Computed values

r2SCAN+rVV10 predicts that the reaction O-SiMe2(NMe2)* + H2O → O-SiMe2(OH)* + HNMe2 (co-reactant's ligand exchange; following O-H* + SiMe2(NMe2)2 → O-SiMe2(NMe2)* + HNMe2; the grafted Si is bonded to one O of the surface) on OH-covered a-InGaZnO₄ with 6.9 OH sites per nm² (1.16 nm² cell) (remark: not checked against measurements; includes a rearrangement after desorption; one patch of a glass that a learned potential made; the by-product is still bonded) has an energy cost of releasing the product molecule from the surface into the gas phase of -0.49 eV. r2SCAN+rVV10 gives the etch step (*Si)2(*SiF)SiF → the surface without it + SiF2(g) (SiF2 leaving, with its neighbour's F; doped with P; P in place of a subsurface Si, two bonds from the site) on Si(100)-(2×1), with one F on each dimer atom (1.18 nm² cell) (remark: this method missed its lab check on desorption; for the first to leave a perfect terrace; for very heavy doping, and the dopant's effect is uncertain by about 0.1 eV) an energy required to desorb the volatile reaction product of 0.49 eV. r2SCAN+rVV10 predicts that the etch step (*N)2Si(OH)2 + H2O(g) + H2O(g) → (*N)Si(OH)3 + *NH + H2O(g) (H2O breaking the Si-N back bond, with a second H2O as the proton's relay; once the site has reacted with 1 H2O; the site also has a dative bond to *NH2) on β-Si3N4(0001) with 6.0 OH and 6.0 NH per nm² (1.50 nm² cell) (remark: not checked against measurements; a better way to the gas may need less; includes the relief of any strain from the step before; the surface is metastable, as it has a lower form) has an energy required to desorb the volatile reaction product of 0.49 eV. rev-vdW-DF2//r2SCAN+rVV10 predicts that the reaction O-Co(C5H5)* + NH3 → O-Co(NH2)* + CpH (co-reactant's ligand exchange; following O-H* + CoCp2 → O-Co(C5H5)* + CpH; the grafted Co is bonded to one O and one OH of the surface) on α-cristobalite SiO₂(101) with single silanols (one OH per surface Si) at 4.9 per nm² (1.63 nm² cell) (remark: not checked against measurements; the reference surface isn't in its lowest form) has an E_des (product) of 1.54 eV. r2SCAN+rVV10 predicts that the etch step *NH2 + *NH → *N + NH3(g) (NH3 forming from NH2 and a neighbouring NH; once the site has reacted with 3 HF) on bare ZrN(100) (1.36 nm² cell) (remark: not checked against measurements; a better way to the gas may need less; its electronic state is in doubt) has a reaction energy of the product desorption step of 1.60 eV. r2SCAN+rVV10 gives the etch step (*Ge)(*GeH)2Ge• + Br2(g) → (*Ge)(*GeH)2GeBr + Br(g) (the dangling bond taking Br from Br2) on hydrogen-terminated germanium (110) with one Ge-H bond per top-layer atom (1.36 nm² cell) (remark: not checked against measurements) an energy required to desorb the volatile reaction product of 0.66 eV. rev-vdW-DF2//r2SCAN+rVV10 gives the reaction NH3(g) + CH3* → NH2* + CH4(g) (exchange with a surface group; the molecule's H atom bonds to the surface group's C atom, and the rest of the molecule stays on the surface) at a surface Ga atom on (10-10)-oriented GaN with an otherwise clean surface and +1.5% in-plane biaxial strain (a neighbouring N bears H, 1.35 nm² cell) (remark: not checked against measurements; includes a rearrangement after desorption) an E_des (product) of -0.25 eV. r2SCAN+rVV10 predicts that the etch step *AlF + *F → AlF2(g) (the Al is an adatom, and takes F from the terrace) on (111) surface of aluminum carrying 8.2 F per nm² on the terrace (1.10 nm² cell) (remark: not checked against measurements; includes a rearrangement of the surface; other bonds change too; the open-shell product is less sure) has a reaction energy of the product desorption step of 2.75 eV. ωB97M-V//r2SCAN+rVV10 predicts that the ligand transfer Cl* + Htfac → tfac* + HCl (tfac = trifluoroacetylacetonate), which hands tfac to a top Mg atom (originally bonded to 5 Cl) on MgCl₂ surface with (10-14) orientation (1.56 nm² cell) (remark: not checked against measurements; includes a rearrangement after desorption) has a reaction energy of the product desorption step of -0.32 eV. rev-vdW-DF2//r2SCAN+rVV10 predicts that the etch step *OH + *OH → *O + H2O(g) (H2O forming from OH and a neighbouring OH; once the site has reacted with 2 HF) on bare monoclinic ZrO2(-111) (1.33 nm² cell) (remark: not checked against measurements; a better way to the gas may need less) has a reaction energy of the product desorption step of 1.64 eV. ωB97M-V//r2SCAN+rVV10 predicts that the reaction O-SnMe(NMe2)2* + H2O → O-SnMe(NMe2)(OH)* + HNMe2 (co-reactant's ligand exchange; following O-H* + SnMe(NMe2)3 → O-SnMe(NMe2)2* + HNMe2; the grafted Sn is bonded to one O and one OH of the surface) on (010)-oriented β-Ga₂O₃ with a hydroxylated surface, 5.8 terminal and 5.8 bridge-bonded OH per nm² (1.37 nm² cell) (remark: not checked against measurements; includes a rearrangement after desorption) has an E_des (product) of -0.24 eV. ωB97M-V//r2SCAN+rVV10 predicts that the etch step *PH2 + *PH → *P + PH3(g) (PH3 forming from PH2 and a neighbouring PH; once the site has reacted with 3 HCl) on clean InP(110) (1.47 nm² cell) (remark: not checked against measurements; a better way to the gas may need less; the reference surface relaxed to a lower form) has a reaction energy of the product desorption step of 1.20 eV.